Calculated properties

With r2SCAN, we obtain for the (1 3 0) surface of orthorhombic Ti4BN2 (space group Cmcm) a work function φ of 3.78 eV.
With PBEsol, we obtain for the (130) surface of SrIr4B4 (space group P42/n) a work function φ of 4.42 eV.
With r2SCAN, we obtain for the (2 0 1) surface of L10 MnGa (space group P4/mmm) a work function φ of 4.33 eV.
Calculations on the (1 1 1) surface of fcc Fe23B6 with r2SCAN yield a work function φ of 4.08 eV.